Relaxed structures from a DFT study of Bi on As's site at the Ga core of the Frank partial of vacancy type in GaAs (F-43m)

They can include metastable forms and reference structures, such as a clean host or a free molecule. Learned potentials proposed many of the starting structures, and made any amorphous part.

The defect in the dipole's cell (As307BiGa308, charge -2), relaxed in r2SCAN:
616
Lattice="21.3215 -21.2769 -1.8854 20.0624 21.2769 1.9412 0 0 16.0337" pbc="T T T"
As 23.978 -11.879 0.048
Ga 26.301 -11.042 0.028
As 26.305 -8.583 0.03
Ga 28.564 -7.626 -0.006
As 33.076 -7.447 0.04
Ga 7.865 -6.638 0.044
As 28.544 -5.223 0.005
Ga 24.016 -4.544 0.037
As 7.911 -4.172 0.035
Ga 30.59 -3.881 -0.001
Ga 10.276 -3.615 -0.037
Ga 3.356 -2.961 0.029
As 24.048 -2.106 0.018
As 3.496 -0.477 0.042
As 37.715 -0.349 0.047
As 19.107 -18.34 0.089
Ga 21.495 -17.581 0.091
As 21.587 -15.118 0.07
Ga 23.949 -14.344 0.06
Ga 16.947 -14.102 0.076
As 17.004 -11.636 0.068
Ga 19.351 -10.95 0.063
Ga 12.43 -10.405 0.075
As 19.382 -8.499 0.06
As 12.447 -7.953 0.086
Ga 21.706 -7.757 0.051
Ga 14.814 -7.391 0.057
Ga 35.275 -6.253 0.054
As 21.713 -5.31 0.051
As 14.846 -4.961 0.058
Ga 17.189 -4.326 0.065
As 35.288 -3.728 0.051
Ga 37.642 -2.846 0.057
As 17.232 -1.908 0.087
Ga 19.544 -1.172 0.068
Ga 12.682 -0.6 0.087
Ga 14.944 2.117 0.212
As 12.59 1.735 0.857
Ga 9.481 7.565 1.804
As 7.37 6.173 1.936
As 14.086 7.653 1.924
As 9.544 10.024 1.878
As 16.306 11.027 1.95
Ga 11.687 11.341 1.921
Ga 27.471 -14.298 2.033
As 27.486 -11.793 2.038
Ga 29.696 -10.622 2.016
As 29.77 -8.161 2.031
Ga 25.152 -7.782 2.039
Ga 31.887 -6.764 2.044
As 25.146 -5.336 2.041
Ga 27.423 -4.475 2.024
As 31.885 -4.25 2.036
As 4.499 -3.846 2.033
Ga 6.886 -3.177 2.048
Ga 34.053 -2.929 2.047
Bi 27.816 -1.843 2.029
Ga 22.98 -1.242 2.047
As 7.152 -0.679 2.039
As 34.081 -0.299 2.041
Ga 4.81 0.306 2.027
Ga 38.954 0.456 2.049
Ga 31.887 0.977 2.033
As 22.982 1.182 2.045
Ga 25.295 1.939 2.034
As 4.973 2.807 2.005
As 32.155 3.469 2.021
Ga 7.386 3.599 2.009
Ga 34.539 4.031 2.023
As 25.302 4.351 2.025
As 18.531 4.524 2.046
Ga 27.648 4.917 2.021
Ga 20.818 5.303 2.028
As 34.651 6.519 2.012
As 27.724 7.352 2.006
As 20.842 7.742 1.996
Ga 30.102 7.86 2.008
Ga 23.155 8.481 1.999
Ga 16.326 8.583 1.967
As 30.126 10.314 1.999
As 23.186 10.923 1.984
Ga 25.527 11.602 1.989
Ga 18.609 11.866 1.966
As 25.563 14.048 1.978
As 18.639 14.323 1.956
Ga 20.977 15.104 1.967
As 21.048 17.562 1.958
As 22.681 -18.41 2.098
Ga 17.939 -17.489 2.093
As 25.125 -15.156 2.066
As 18.065 -15.011 2.08
Ga 20.428 -14.281 2.076
As 20.482 -11.817 2.066
As 13.549 -11.335 2.069
Ga 22.821 -11.055 2.055
Ga 15.902 -10.716 2.072
As 22.842 -8.598 2.053
As 15.924 -8.266 2.072
As 8.959 -7.575 2.052
Ga 18.272 -7.622 2.065
Ga 11.307 -6.968 2.059
As 18.296 -5.185 2.069
As 11.323 -4.491 2.061
Ga 20.611 -4.455 2.058
Ga 13.73 -4.115 2.063
As 20.676 -2.017 2.061
As 13.695 -1.722 2.068
Ga 16.067 -1.073 2.079
As 16.247 1.318 2.09
Ga 18.513 2.094 2.061
Ga 13.978 5.256 2.13
As 11.56 4.748 2.517
As 12.739 1.492 3.378
As 10.853 6.879 3.681
Ga 12.896 8.277 3.912
As 12.897 10.712 3.926
As 15.152 14.254 3.945
As 17.507 17.601 3.948
As 19.968 20.875 3.946
Ga 26.29 -11.043 4.044
As 26.296 -8.581 4.047
As 12.449 -7.939 4.042
Ga 28.54 -7.595 4.043
As 33.081 -7.461 4.039
As 35.288 -3.73 4.046
Ga 3.353 -2.963 4.029
As 3.493 -0.481 4.001
Ga 1.16 0.394 3.994
Ga 35.366 0.522 4.041
Ga 15.027 2.117 4.025
As 8.557 2.605 4.041
As 35.618 3.054 4.033
Ga 3.754 3.642 3.991
As 28.737 4.109 4.049
As 21.911 4.454 4.039
Ga 31.125 4.477 4.04
Ga 24.218 5.192 4.042
Ga 17.42 5.346 4.049
As 31.21 6.936 4.017
Ga 33.575 7.483 4.018
As 24.269 7.622 4.002
As 17.432 7.781 3.992
Ga 26.61 8.271 3.988
Ga 19.726 8.586 4.001
As 26.642 10.704 3.987
As 19.745 11.034 3.978
Ga 29.016 11.246 3.997
Ga 15.132 11.774 3.954
Ga 22.07 11.795 3.985
As 22.118 14.25 3.975
Ga 24.471 14.962 3.984
Ga 17.467 15.131 3.957
Ga 19.873 18.399 3.956
As 19.11 -18.342 4.1
Ga 21.498 -17.585 4.103
As 21.586 -15.121 4.083
Ga 23.947 -14.348 4.073
Ga 16.95 -14.101 4.082
As 23.971 -11.881 4.062
As 17.006 -11.637 4.074
Ga 19.353 -10.949 4.071
Ga 12.437 -10.391 4.058
As 19.384 -8.499 4.068
Ga 21.709 -7.757 4.059
Ga 14.813 -7.37 4.082
Ga 7.864 -6.647 4.059
Ga 35.278 -6.257 4.058
As 21.715 -5.311 4.061
As 28.528 -5.201 4.053
As 14.837 -4.935 4.09
Ga 24.019 -4.545 4.052
Ga 17.186 -4.324 4.074
As 7.903 -4.185 4.064
Ga 30.585 -3.878 4.07
Ga 37.642 -2.847 4.062
As 24.051 -2.108 4.073
As 17.233 -1.905 4.063
Ga 19.543 -1.165 4.054
Ga 12.691 -0.792 4.127
As 37.715 -0.349 4.053
Ga 8.237 0.102 4.147
As 30.571 0.524 4.074
As 26.38 1.177 4.08
As 19.555 1.265 4.091
Ga 21.854 2.02 4.054
As 15.16 4.51 4.093
Ga 10.27 -3.653 4.166
Ga 29.636 -1.682 4.233
Ga 26.286 -1.197 4.198
Ga 11.036 3.099 4.243
As 10.34 -1.24 4.806
Ga 28.615 1.818 4.818
Ga 9.563 7.334 5.795
As 9.607 9.883 5.838
As 7.354 6.141 5.902
As 13.993 7.532 5.948
Ga 11.689 11.32 5.923
Ga 27.504 -14.32 6.049
As 27.497 -11.811 6.038
Ga 29.73 -10.679 5.967
As 29.794 -8.206 6.018
Ga 27.423 -4.383 6.05
As 4.469 -3.858 6.04
Ga 4.667 0.328 6.026
As 4.954 2.812 5.995
As 32.166 3.437 6.041
Ga 7.38 3.595 6.016
Ga 34.537 4.036 6.037
As 25.333 4.367 6.042
Ga 27.671 5.06 6.028
Ga 20.802 5.293 6.045
As 34.655 6.521 6.025
As 27.71 7.457 6.014
As 20.853 7.735 6
Ga 30.106 7.886 6.014
Ga 16.243 8.521 5.988
Ga 23.164 8.481 6.004
As 30.133 10.337 6.007
As 23.187 10.921 5.99
As 16.283 10.985 5.966
Ga 25.531 11.582 5.996
Ga 18.588 11.846 5.978
As 25.564 14.033 5.99
As 18.628 14.309 5.966
Ga 20.968 15.097 5.973
As 21.042 17.558 5.963
As 22.693 -18.408 6.112
Ga 17.941 -17.486 6.101
As 25.142 -15.156 6.076
As 18.065 -15.006 6.089
Ga 20.427 -14.275 6.084
As 20.484 -11.811 6.076
As 13.539 -11.313 6.076
Ga 22.823 -11.044 6.066
Ga 15.901 -10.728 6.078
As 22.849 -8.584 6.064
As 15.926 -8.285 6.074
Ga 25.161 -7.761 6.051
As 8.974 -7.58 6.064
Ga 18.27 -7.627 6.073
Ga 11.357 -7.093 6.074
Ga 31.914 -6.803 6.051
As 25.159 -5.308 6.057
As 18.289 -5.192 6.075
As 11.408 -4.669 6.08
Ga 20.603 -4.46 6.065
As 31.929 -4.3 6.06
Ga 13.74 -4.011 6.097
Ga 6.836 -3.174 6.056
Ga 34.085 -2.954 6.058
As 20.627 -2.025 6.074
As 27.735 -1.947 6.092
As 13.843 -1.569 6.136
Ga 22.928 -1.256 6.068
Ga 16.189 -1.032 6.083
As 6.916 -0.655 6.079
As 34.139 -0.328 6.054
Ga 38.964 0.453 6.059
Ga 31.966 0.91 6.06
As 22.937 1.174 6.058
As 16.048 1.369 6.129
Ga 25.21 1.945 6.063
Ga 18.378 2.11 6.079
As 18.503 4.536 6.072
Ga 13.883 5.083 6.08
As 12.101 3.44 6.385
As 10.363 -1.191 7.339
Ga 28.62 1.823 7.29
As 10.709 6.883 7.853
Ga 12.819 8.224 7.938
As 12.879 10.681 7.935
Ga 26.301 -11.042 8.047
As 26.303 -8.581 8.05
Ga 28.555 -7.614 8.028
As 28.536 -5.204 8.04
Ga 30.582 -3.869 8.045
Ga 10.276 -3.615 7.98
Ga 3.357 -2.961 8.045
Ga 8.301 0.211 7.974
Ga 1.165 0.395 8.034
As 30.552 0.505 8.044
As 26.396 1.157 8.041
As 8.594 2.82 8.033
As 35.624 3.053 8.039
Ga 3.775 3.642 8.003
As 28.737 4.124 8.016
As 21.916 4.455 8.045
Ga 31.126 4.493 8.024
Ga 24.216 5.206 8.027
As 31.21 6.948 8.02
Ga 33.572 7.5 8.024
As 24.264 7.632 8.019
As 17.443 7.78 7.986
Ga 26.607 8.273 8.034
Ga 19.735 8.584 7.994
As 26.639 10.705 8.013
As 19.748 11.031 7.982
Ga 29.011 11.246 8.012
Ga 15.108 11.771 7.96
Ga 22.07 11.793 7.99
As 22.111 14.246 7.98
As 15.147 14.256 7.953
Ga 24.46 14.954 7.987
Ga 17.465 15.135 7.965
As 17.51 17.606 7.955
Ga 19.88 18.404 7.966
As 19.994 20.88 7.957
As 19.11 -18.339 8.106
Ga 21.497 -17.58 8.108
As 21.588 -15.116 8.087
Ga 23.949 -14.342 8.077
Ga 16.951 -14.098 8.092
As 23.979 -11.877 8.066
As 17.006 -11.633 8.086
Ga 19.354 -10.947 8.08
Ga 12.431 -10.402 8.092
As 19.384 -8.497 8.078
As 12.447 -7.951 8.103
Ga 21.708 -7.754 8.068
As 33.087 -7.461 8.062
Ga 14.814 -7.39 8.074
Ga 7.865 -6.636 8.061
Ga 35.28 -6.256 8.073
As 21.712 -5.308 8.069
As 14.845 -4.961 8.074
Ga 24.012 -4.537 8.059
Ga 17.188 -4.326 8.082
As 7.911 -4.171 8.052
As 35.295 -3.729 8.07
Ga 37.648 -2.847 8.074
As 24.077 -2.102 8.057
As 17.224 -1.907 8.106
Ga 29.545 -1.694 8.095
Ga 19.534 -1.17 8.09
Ga 26.349 -1.228 8.071
Ga 12.681 -0.6 8.103
As 3.497 -0.477 8.058
As 37.719 -0.349 8.066
Ga 35.372 0.52 8.063
As 19.557 1.261 8.055
Ga 21.853 2.02 8.059
Ga 10.682 4.389 8.13
As 15.104 4.52 8.117
Ga 17.377 5.35 8.08
Ga 14.943 2.117 8.227
As 12.589 1.734 8.871
Ga 9.482 7.561 9.822
As 14.087 7.652 9.938
As 9.547 10.017 9.899
Ga 11.693 11.33 9.938
Ga 29.698 -10.627 10.034
As 29.775 -8.166 10.049
Ga 27.427 -4.388 10.043
As 4.499 -3.846 10.05
As 27.728 -1.952 10.046
Ga 4.81 0.306 10.044
Ga 31.886 1.006 10.049
As 4.973 2.807 10.022
As 32.163 3.487 10.038
Ga 7.386 3.599 10.026
Ga 34.547 4.039 10.04
As 25.298 4.365 10.042
Ga 27.645 4.928 10.038
Ga 20.814 5.307 10.045
As 7.37 6.172 9.954
As 34.655 6.525 10.029
As 27.723 7.361 10.023
As 20.84 7.746 10.013
Ga 30.101 7.869 10.025
Ga 23.151 8.492 10.016
Ga 16.327 8.583 9.983
As 30.125 10.321 10.016
As 23.184 10.931 10.001
As 16.308 11.027 9.965
Ga 25.526 11.604 10.006
Ga 18.61 11.866 9.982
As 25.564 14.05 9.995
As 18.64 14.323 9.971
Ga 20.979 15.104 9.984
As 21.049 17.562 9.974
As 22.682 -18.41 10.115
Ga 17.943 -17.487 10.109
As 25.126 -15.156 10.083
As 18.068 -15.008 10.096
Ga 20.431 -14.276 10.093
Ga 27.471 -14.299 10.05
As 20.487 -11.812 10.083
As 27.486 -11.794 10.055
As 13.55 -11.333 10.086
Ga 22.826 -11.045 10.072
Ga 15.903 -10.714 10.089
As 22.85 -8.585 10.07
As 15.925 -8.265 10.089
Ga 25.163 -7.763 10.056
As 8.958 -7.574 10.069
Ga 18.272 -7.621 10.082
Ga 11.307 -6.968 10.077
Ga 31.899 -6.781 10.062
As 25.161 -5.309 10.058
As 18.293 -5.184 10.086
As 11.323 -4.491 10.079
Ga 20.607 -4.453 10.075
As 31.908 -4.273 10.052
Ga 13.729 -4.116 10.08
Ga 6.886 -3.177 10.066
Ga 34.062 -2.928 10.064
As 20.67 -2.015 10.078
As 13.689 -1.723 10.085
Ga 22.972 -1.244 10.064
Ga 16.059 -1.072 10.095
As 7.152 -0.679 10.056
As 34.077 -0.293 10.058
Ga 38.959 0.457 10.066
As 22.982 1.184 10.062
As 16.243 1.319 10.107
Ga 25.293 1.957 10.051
Ga 18.508 2.098 10.078
As 18.528 4.527 10.063
Ga 13.98 5.256 10.144
As 11.562 4.746 10.532
As 12.738 1.491 11.394
As 10.857 6.872 11.697
Ga 12.9 8.27 11.929
As 12.904 10.703 11.943
Ga 28.531 -7.584 12.043
Ga 3.353 -2.964 12.046
Ga 29.541 -1.693 12.01
Ga 26.354 -1.238 12.034
As 3.493 -0.481 12.018
Ga 1.161 0.394 12.012
Ga 15.025 2.118 12.042
As 35.624 3.055 12.047
Ga 3.755 3.643 12.008
Ga 31.126 4.491 12.049
As 31.211 6.946 12.033
Ga 33.576 7.486 12.035
As 24.266 7.633 12.016
As 17.431 7.781 12.01
Ga 26.609 8.276 12.006
Ga 19.725 8.587 12.019
As 26.642 10.708 12.004
As 19.745 11.035 11.996
Ga 29.016 11.248 12.016
Ga 15.136 11.771 11.971
Ga 22.07 11.797 12.004
As 15.158 14.251 11.962
As 22.118 14.251 11.993
Ga 24.471 14.963 12.001
Ga 17.472 15.13 11.974
As 17.512 17.6 11.965
Ga 19.877 18.399 11.973
As 19.971 20.875 11.963
As 19.11 -18.341 12.117
Ga 21.499 -17.585 12.12
As 21.587 -15.12 12.1
Ga 23.947 -14.347 12.09
Ga 16.951 -14.101 12.098
As 23.971 -11.88 12.078
As 17.007 -11.637 12.09
Ga 26.289 -11.042 12.059
Ga 19.354 -10.947 12.088
Ga 12.437 -10.391 12.075
As 26.295 -8.579 12.062
As 19.385 -8.497 12.085
As 12.448 -7.94 12.059
Ga 21.71 -7.755 12.076
As 33.094 -7.477 12.052
Ga 14.812 -7.371 12.099
Ga 7.864 -6.648 12.077
Ga 35.284 -6.26 12.073
As 21.714 -5.31 12.076
As 28.522 -5.184 12.053
As 14.835 -4.936 12.108
Ga 24.015 -4.538 12.063
Ga 17.184 -4.324 12.091
As 7.903 -4.185 12.081
Ga 30.58 -3.869 12.058
As 35.296 -3.732 12.061
Ga 37.647 -2.847 12.078
As 24.079 -2.104 12.067
As 17.224 -1.905 12.078
Ga 19.532 -1.163 12.065
Ga 12.69 -0.792 12.146
As 37.719 -0.349 12.067
As 30.554 0.503 12.054
Ga 35.371 0.522 12.052
As 26.396 1.15 12.058
As 19.55 1.267 12.106
Ga 21.849 2.022 12.065
As 8.557 2.604 12.058
As 28.739 4.116 12.059
As 15.158 4.511 12.11
As 21.907 4.457 12.054
Ga 24.21 5.207 12.052
Ga 17.419 5.347 12.067
Ga 10.27 -3.653 12.184
Ga 8.236 0.101 12.165
Ga 11.036 3.098 12.259
As 10.339 -1.24 12.826
Ga 28.62 1.82 12.803
Ga 9.566 7.325 13.812
As 7.354 6.138 13.919
As 9.612 9.872 13.85
Ga 11.695 11.307 13.939
Ga 29.731 -10.681 13.972
As 29.794 -8.207 14.012
Ga 31.914 -6.805 14.048
As 31.93 -4.301 14.042
As 27.735 -1.946 14.022
Ga 4.667 0.328 14.043
Ga 31.967 0.911 14.04
Ga 25.21 1.945 14.034
As 4.954 2.812 14.012
As 32.167 3.438 14.037
Ga 7.38 3.593 14.033
Ga 34.538 4.036 14.047
As 25.333 4.366 14.034
Ga 27.671 5.059 14.04
As 34.655 6.521 14.041
As 13.994 7.531 13.968
As 27.71 7.457 14.029
As 20.853 7.735 14.018
Ga 30.106 7.886 14.033
Ga 16.244 8.52 14.006
Ga 23.164 8.481 14.024
As 30.132 10.336 14.025
As 23.187 10.921 14.009
As 16.284 10.984 13.985
Ga 25.531 11.582 14.015
Ga 18.589 11.846 13.997
As 25.564 14.033 14.008
As 18.629 14.309 13.984
Ga 20.969 15.097 13.992
As 21.043 17.558 13.981
As 22.692 -18.408 14.129
Ga 17.938 -17.487 14.117
As 25.142 -15.156 14.092
As 18.064 -15.007 14.105
Ga 20.426 -14.276 14.101
Ga 27.504 -14.321 14.065
As 20.484 -11.811 14.092
As 27.498 -11.811 14.052
As 13.538 -11.316 14.092
Ga 22.822 -11.044 14.083
Ga 15.9 -10.73 14.094
As 22.849 -8.584 14.08
As 15.925 -8.286 14.091
Ga 25.161 -7.761 14.068
As 8.973 -7.582 14.082
Ga 18.269 -7.627 14.09
Ga 11.357 -7.094 14.091
As 25.16 -5.307 14.065
As 18.289 -5.193 14.092
As 11.407 -4.67 14.097
Ga 20.602 -4.461 14.081
Ga 27.424 -4.383 14.059
Ga 13.74 -4.012 14.115
As 4.469 -3.858 14.058
Ga 6.835 -3.175 14.074
Ga 34.086 -2.953 14.066
As 20.626 -2.025 14.075
Ga 22.927 -1.256 14.057
Ga 16.189 -1.032 14.102
As 6.915 -0.657 14.095
As 34.14 -0.327 14.06
Ga 38.964 0.454 14.076
As 22.937 1.173 14.062
As 16.047 1.37 14.146
Ga 18.378 2.11 14.096
As 18.502 4.536 14.09
Ga 13.883 5.082 14.098
Ga 20.802 5.293 14.062
As 13.843 -1.57 14.154
As 12.102 3.439 14.4
Ga 28.616 1.82 15.275
As 10.363 -1.191 15.357
Ga 29.645 -1.684 15.871
Ga 26.279 -1.188 15.908
As 10.71 6.88 15.872
Ga 8.298 0.21 15.99
As 30.571 0.526 16.024
As 26.38 1.185 16.019
Ga 3.775 3.642 16.02
As 28.735 4.115 16.026
Ga 31.125 4.478 16.034
Ga 24.224 5.19 16.037
As 31.21 6.937 16.035
Ga 33.571 7.496 16.04
As 24.267 7.62 16.034
As 17.443 7.78 16.005
Ga 12.818 8.223 15.959
Ga 19.735 8.582 16.013
As 12.879 10.68 15.957
As 26.638 10.701 16.03
As 19.748 11.03 16.001
Ga 29.011 11.244 16.03
Ga 15.107 11.771 15.977
Ga 22.071 11.791 16.009
As 22.111 14.244 15.999
As 15.148 14.256 15.972
Ga 24.46 14.953 16.005
Ga 17.464 15.136 15.983
As 17.51 17.606 15.974
Ga 19.879 18.404 15.984
As 19.994 20.88 15.974
Ga 1.163 0.395 16.051
Ga 35.367 0.521 16.074
As 19.561 1.259 16.069
Ga 21.858 2.017 16.07
As 8.593 2.816 16.05
As 35.619 3.053 16.053
Ga 10.684 4.384 16.149
As 15.104 4.52 16.137
As 21.919 4.451 16.059
Ga 17.377 5.349 16.099
Ga 26.608 8.268 16.052
